Calculated properties

Formula & Space group & Theory & Second-order elastic constant C$_{11}$ [GPa] & Second-order elastic constant C$_{12}$ [GPa] & Second-order elastic constant C$_{13}$ [GPa] & Second-order elastic constant C$_{22}$ [GPa] & Second-order elastic constant C$_{23}$ [GPa] & Second-order elastic constant C$_{33}$ [GPa] \\
\hline
Ti$_4$Ta$_4$Mo$_3$ & C2/m, monoclinic & r2SCAN & 260 & 161 & 131 & 258 & 130 & 257 \\